An ordered monolayer of the alcohol C8H18O (R-OH → RO* + H*, R = octyl, H* on a surface anion) on clean (110) facet of RuO2 (2-molecule cell, 5.1 molecules/nm²) was studied in r2SCAN+rVV10 on rev-vdW-DF2 geometries (remark: not checked against measurements; r2SCAN+rVV10's magnetism here may be an artefact; protons moved, so the layer isn't quite the equation's product; without spin, though the layer may be magnetic), where its reaction energy per molecule (from the uncoated surface and the gas, negative if favourable) equals -2.13 eV.